| compound | system | method | remark | segregation energy from the ninth atomic layer to the sixth atomic layer (negative if favourable) [eV] | segregation energy from the ninth atomic layer to the top atomic layer, with that site's H gone to the gas as ½ H2 (negative if favourable) [eV] |
|---|---|---|---|---|---|
| H-saturated Si(001)-(2×1) with in-plane strain ε$_{xx}$ = ε$_{yy}$ = −1.5% | neutral Sb atom on Si's site, 2.29 nm² cell | rev-vdW-DF2//r2SCAN+rVV10 | r2SCAN+rVV10 missed its lab check; a state is metallic, and so sensitive to the k-mesh | -0.01 | -1.27 |